Calculated properties

compound	space group	case	functional	result	lab value
Al3FeLiAs4	#160	-	r2SCAN	calculated VBM–CBM gap 0.54 eV	-
CrV2O5	Cc	-	r2SCAN+U	modulus of elasticity in shear 98 GPa; modulus of elasticity 256 GPa	-
VNa7O6	#33	(100) facet	r2SCAN	ionization energy 3.03 eV	-
Fe2Ca2O5	#62	-	r2SCAN+U	ρ 4.03 g cm⁻³; energy relative to competing phases -15 meV per atom	density = 4.026 g/cm³ (X-ray density, X-ray diffraction)